DFT results

compound, system, functional, remark, vertical level above valence band of 4H-SiC (charge +1 to 0) [eV], relaxation energy after the vertical transition (charge +1 to 0) [eV], vertical level above valence band of 4H-SiC (charge 0 to +1) [eV], relaxation energy after the vertical transition (charge 0 to +1) [eV], mass-weighted displacement ΔQ between the charge states (+1/0) [amu^½ Å]
N_Si defect near the polar-face SiO2/4H-SiC interface, "SiO2 on carbon-face (000-1) 4H-SiC, site in the SiC 0.6 Å away from interface 2, with 4 nearest-neighbour C", DFT-HSE06, one site in one model; includes a wider rearrangement of the stack; this method missed its lab check, 2.31, 0.45, 1.41, 0.45, 1.0